First-principles data

With PBEsol on HSE06 geometries, we obtain for Na_Zn–Ag_Zn in wurtzite ZnO (charge 0, spin 1, about Cs symmetry, nucleus: Zn with 4 O at 1.95 to 2.02 Å, 3.25 Å from the atom with the most spin, mean of 2 alike) a zinc-67 nuclear quadrupole coupling constant (NQCC) of 10.0 MHz and a net spin within the atom's Voronoi cell of 0.010 electrons.